{"compound": "tetragonal SnPt4Sr2GeSi2", "space_group": "P-4m2", "system": "pressurized to 8 GPa", "method": "TASK", "density of states within about 0.2 eV of the Fermi energy [states/eV per atom]": 0.339}
{"compound": "trigonal Sn2PdPt3Y2", "space_group": "P3m1", "system": "lattice fixed to that of Y2Pt3PdGa2", "method": "PBEsol", "density of states within about 0.2 eV of the Fermi energy [states/eV per atom]": 0.419, "Voigt–Reuss–Hill shear modulus [GPa]": 66.78, "modulus of elasticity (Hill average) [GPa]": 180.1, "elastic stiffness c11 [GPa]": 322.8, "elastic stiffness c12 [GPa]": 200.4, "elastic stiffness c13 [GPa]": 138.6}
{"compound": "trigonal VLiCs2I6", "space_group": "P-3m1", "system": "ε_[0001] = +2%, uniaxial", "method": "PBEsol", "density of states within about 0.2 eV of the Fermi energy [states/eV per atom]": 0.671, "near-E_F spin polarization [%]": 100, "largest atomic spin magnetic moment [Bohr magnetons]": 1.871, "ΔE vs. the undeformed cell [meV atom⁻¹]": 1.059, "stress along the uniaxial loading direction (positive for tension) [GPa]": 0.424}
{"compound": "hcp Mg", "space_group": "P63/mmc", "method": "TPSS", "remark": "doubtful", "density of states within about 0.2 eV of the Fermi energy [states/eV per atom]": 0.375}
{"compound": "tetragonal Cr4BC", "space_group": "I422", "system": "+1.6% (001) biaxial strain", "method": "MN12-SX", "density of states within about 0.2 eV of the Fermi energy [states/eV per atom]": 0.403}
{"compound": "tetragonal RhPtW6", "space_group": "P4/mmm", "system": "pressurized to 4.5 GPa", "method": "r2SCAN", "density of states within about 0.2 eV of the Fermi energy [states/eV per atom]": 0.828}
{"compound": "orthorhombic La4Ge2SSe", "space_group": "Cmmm", "system": "pressurized to 1 GPa", "method": "SCAN", "density of states within about 0.2 eV of the Fermi energy [states/eV per atom]": 0.242}
{"compound": "cubic SnCo", "space_group": "Pm-3m", "system": "lattice fixed to that of CoAl", "method": "r2SCAN-L", "density of states within about 0.2 eV of the Fermi energy [states/eV per atom]": 0.727, "mean Fermi speed [10⁵ m/s]": 3.969}